{"formula": "Cu", "sg": "Fm-3m, No. 225", "case": "brittle cleavage on a (111) plane containing an interstitial hydrogen layer, 6.03 H atoms/nm² (1 per 3 primitive surface cells), charge-neutral supercell, cleaved between atomic layers 2.06 Å apart", "xc": "r²SCAN", "unrelaxed cleavage energy at full separation [J/m^2]": 2.513}
{"formula": "Al", "sg": "Fm-3m, No. 225", "case": "cleavage along a (111) plane doped with Ir at Al sites, 3.63 Ir atoms/nm² (1 per 4 primitive surface cells), charge-neutral supercell, cleaved between atomic layers 2.30 Å apart", "xc": "r²SCAN", "rigid decohesion energy at an opening of 0.25 Å [J/m^2]": 0.193, "rigid decohesion energy at an opening of 0.45 Å [J/m^2]": 0.504, "rigid decohesion energy at an opening of 0.49 Å [J/m^2]": 0.570, "rigid decohesion energy at an opening of 0.65 Å [J/m^2]": 0.833, "rigid decohesion energy at an opening of 0.9 Å [J/m^2]": 1.188, "rigid decohesion energy at an opening of 1.4 Å [J/m^2]": 1.648}
{"formula": "Si", "sg": "Fd-3m, No. 227", "case": "brittle cleavage on a (111) plane containing an interstitial lithium layer, 1.95 Li atoms/nm² (1 per 4 primitive surface cells), charge-neutral supercell, cleaved between atomic layers 2.36 Å apart", "xc": "r²SCAN", "rigid decohesion energy at an opening of 0.25 Å [J/m^2]": 0.221, "rigid decohesion energy at an opening of 0.45 Å [J/m^2]": 0.556, "rigid decohesion energy at an opening of 0.52 Å [J/m^2]": 0.681, "rigid decohesion energy at an opening of 0.65 Å [J/m^2]": 0.914, "rigid decohesion energy at an opening of 0.9 Å [J/m^2]": 1.339, "rigid decohesion energy at an opening of 1.4 Å [J/m^2]": 2.037}
{"formula": "Co", "sg": "P63/mmc", "case": "cleavage on the (0001) plane, cut between atomic planes 1.98 Å apart", "xc": "PBEsol", "rigid decohesion energy at an opening of 1.05 Å [J/m^2]": 3.091, "rigid decohesion energy at an opening of 1.4 Å [J/m^2]": 3.876, "rigid decohesion energy at an opening of 1.9 Å [J/m^2]": 4.554, "rigid decohesion energy at an opening of 2.6 Å [J/m^2]": 4.974, "rigid decohesion energy at an opening of 3.6 Å [J/m^2]": 5.128, "unrelaxed cleavage energy at full separation [J/m^2]": 5.153}